1. CoMnB2(110) surface (Amm2, No. 38): DFT-r2SCAN work function φ 5.06 eV
2. B13C2 (R-3m), (0001) surface: DFT-r2SCAN work function φ 5.26 eV
3. Hf2N2Te(0001) surface (P-3m1, No. 164): r²SCAN+rVV10 work function φ 5.04 eV
4. PtTe8(11-20) surface (R-3, No. 148): r²SCAN+rVV10 work function φ 4.82 eV
5. Ga3Pt9Er2(100) surface (Cmcm, No. 63): DFT-r2SCAN work function φ 4.53 eV
6. NiCu2Si(10-12) surface (P-3m1, No. 164), no spin: DFT-r2SCAN work function φ 4.49 eV
7. Be3Ni(112) surface (I4/mmm, No. 139), no spin: DFT-r2SCAN work function φ 5.21 eV
8. PdGaSn (F-43m), (100) surface: DFT-r2SCAN work function φ 4.44 eV
9. ZnTi2N(001) surface (C2/m, No. 12): DFT-r2SCAN work function φ 4.44 eV
10. Zr3Ga2N2 (R-3m), (0001) surface: DFT-r2SCAN work function φ 4.18 eV
11. SrRhGa4 (Pmma), (101) surface: DFT-r2SCAN work function φ 3.27 eV
12. Zr3Si (P42/n), (120) surface: DFT-r2SCAN work function φ 3.63 eV
13. Cu2BaP4(115) surface (Fddd, No. 70): DFT-r2SCAN work function φ 4.16 eV
14. BiSn2Sr(110) surface (P4/mmm, No. 123): r²SCAN+rVV10 work function φ 3.78 eV
15. Co8Ge(100) surface (I4/mmm, No. 139): DFT-r2SCAN work function φ 4.67 eV
16. Bi4Cu4O4S5 (P4/mmm), (001) surface: r²SCAN+rVV10 work function φ 6.31 eV